Calculated properties

1. AlBNi3Y (space group P6/mmm): r2SCAN permittivity at 633 nm (ε1) -2.0, permittivity at 633 nm (ε2) 14
2. AlBr7Mo (space group Pc): r2SCAN+U+rVV10 volume 33.5 Å³ per atom
3. Y2Pt2Ag (space group P4/mbm): r2SCAN states at the Fermi level 0.52 per eV per atom
4. Br6K2RbTl (space group R3): r2SCAN+rVV10 electron mass (in the ab plane) 1.4 m_e, electron mass (along c) 1.1 m_e
5. AlB4Nb3 (space group Pmmm): r2SCAN interband ε2 (0.5 eV) 41, interband ε2 (0.75 eV) 36, interband ε2 (1 eV) 28, interband ε2 (1.25 eV) 20, interband ε2 (1.5 eV) 23, interband ε2 (2 eV) 21
6. BaCaSn2 (space group Cmcm): r2SCAN energy of formation -0.76 eV per atom
7. Cs2Pt(SeO3)2 (space group C2/m): r2SCAN electrons per atom (filled shells, Cs 5p) 6.0, band centre from the valence band top (filled shells, Cs 5p) -7.93 eV, electrons per atom (filled shells, Pt 5d) 8.3, band centre from the valence band top (filled shells, Pt 5d) -1.54 eV, electrons per atom (filled shells, Se 4p) 2.2, band centre from the valence band top (filled shells, Se 4p) -5.80 eV
8. CaFNSr (space group R3m): r2SCAN r2SCAN gap without the coupling 2.10 eV